crystal; symmetry; theory; result
Li2NpO4; Pnma; r2SCAN; atomic volume 11.4 A^3/atom
YbNi4Au; F-43m; r2SCAN; "Au 5d orbital occupancy per atom 9.6; occupied Au 5d band center relative to the Fermi level -4.70 eV"